Computed values

With vdW-DF2, we obtain for cubic inverse perovskite Ba3SnN an E_f of -0.65 eV atom⁻¹. With PET-OMAD-S+D3(BJ) (machine-learned potential), we obtain for Li2Ag2TiS4 (I-42m) an E_f of -0.98 eV atom⁻¹. Calculations on Li2MgGeTe4 (I-4) with HSE06 yield an E_f of -0.73 eV atom⁻¹. With PET-OMAD-S (machine-learned potential), we obtain for Mo1 Pd3 (P6_3/mmc) an E_f of -0.02 eV atom⁻¹. With GAM, we obtain for RbAgSe (P63/mmc) an E_f of -0.59 eV atom⁻¹. Calculations on Ge1 Pt1 S1 Te1 (C2/m) with PBEsol yield an E_f of -0.15 eV atom⁻¹. Calculations on Co2 N1 (Pnnm) with PET-OMat-S (machine-learned potential) yield an E_f of 0.02 eV atom⁻¹. With MACE-MPA-0 (machine-learned potential), we obtain for In1 Lu1 O3 (Imma) an E_f of -2.63 eV atom⁻¹. With AM05, we obtain for Cu4TiS4 (I-42m) an E_f of -0.59 eV atom⁻¹. With MACE-MPA-0 (machine-learned potential), we obtain for Au4 Ga1 Mg4 Sn3 (P-43m) an E_f of -0.43 eV atom⁻¹. Calculations on C2 V2 W1 (R-3m) with SG4 yield an E_f of -0.31 eV atom⁻¹. Calculations on Be1 Mg1 P4 Pb2 (I-4) with HSE06 (remark: doubtful: it includes the strain energy of another functional's geometry) yield an E_f of -0.09 eV atom⁻¹. Calculations on Al2 Au1 Ba2 (R-3m) with HSE06 yield an E_f of -0.42 eV atom⁻¹. With PET-OMat-S (machine-learned potential), we obtain for CaAgBi (F-43m) an E_f of -0.53 eV atom⁻¹. Calculations on Zn2MoWS8 (P2) with r2SCAN+rVV10 yield an E_f of -0.54 eV atom⁻¹. With SOGGA, we obtain for Au3Ag4 (Immm) an E_f of -0.06 eV atom⁻¹.